We ran MS2 on corundum-type indium oxide (remark: doubtful) and found that its directionally averaged hole effective mass (harmonic mean) is 1.634 m₀.
We ran mBJ on Ge2N2O (Cmc21, No. 36) and found that its directionally averaged hole effective mass (harmonic mean) is 1.737 m₀.
We ran DFT (PBEsol) on R-niobium pentoxide (C2/m, No. 12) (uniaxially strained by +2% along [100], zero transverse strain) and found that its directionally averaged hole effective mass (harmonic mean) is 1.977 m₀, its ΔE vs. the undeformed cell is 4.722 meV/atom and its uniaxial stress (tension positive) is 5.647 GPa.
We ran r2SCAN meta-GGA on Sc3AlB2N6 (Cm, No. 8) (remark: doubtful) and found that its directionally averaged hole effective mass (harmonic mean) is 1.721 m₀.
When LuTaO4 (lutetium tantalate) (P-4m2, No. 115) is calculated with DFT (PBE), the directionally averaged hole effective mass (harmonic mean) is 1.468 m₀.
We ran DFT (PBEsol) on HfSiC2 (R3m, No. 160) (remark: doubtful) and found that its directionally averaged hole effective mass (harmonic mean) is 1.834 m₀.
When ZnSiN2 (R3m) is calculated with revPBE, the directionally averaged hole effective mass (harmonic mean) is 0.595 m₀.
We ran DFT-LDA on ordered ZnSe0.4Te0.6 (I-4m2, No. 119) and found that its directionally averaged hole effective mass (harmonic mean) is 0.186 m₀.
When ordered WS0.5Se1.5 (Pmn21, No. 31) (-1.5% (001) biaxial strain) is calculated with DFT-LDA, the directionally averaged hole effective mass (harmonic mean) is 0.871 m₀.
When the strontium lead titanium oxide SrPbTi2O6 (Fm-3m, No. 225) (+0.75% [111] uniaxial strain) is calculated with DFT (PBE) (remark: doubtful), the directionally averaged hole effective mass (harmonic mean) is 1.420 m₀.
When the magnesium zinc tin oxide MgZnSn2O6 (R3, No. 146) is calculated with DFT (PBE), the directionally averaged hole effective mass (harmonic mean) is 2.114 m₀.
When the scandium gallium oxide ScGaO3 (C2/m, No. 12) (-1% [100] uniaxial strain) is calculated with DFT (PBEsol) (remark: doubtful), the directionally averaged hole effective mass (harmonic mean) is 1.323 m₀.